DFT results

Sr2PdAu3Ge4 (#21)
functional: r2SCAN
energy of formation: -0.58 eV/atom

Sc2AlRu3 (#164)
functional: PBE
energy of formation: -0.53 eV/atom

Ca3MgCl8 (C2/m)
functional: PBE+D3
remark: doubtful: it includes the strain energy of another functional's geometry
energy of formation: -2.35 eV/atom

PdNiGeSi (#31)
functional: r2SCAN
remark: doubtful: it includes the strain energy of another functional's geometry
energy of formation: -0.37 eV/atom

rock salt LaP (#225)
functional: r2SCAN
remark: doubtful: it includes the strain energy of another functional's geometry
energy of formation: -1.82 eV/atom
experimental value: formation enthalpy = -72.2 kcal/mol (NaCl type)

Co5AgPd (P21/m)
functional: MACE-MPA-0 (machine-learned potential)
energy of formation: 0.19 eV/atom

K2Ba3Sr3 (R3m)
functional: PET-OMAD-S (machine-learned potential)
energy of formation: 0.09 eV/atom

MgPbCSe (#160)
functional: PBEsol
energy of formation: 0.60 eV/atom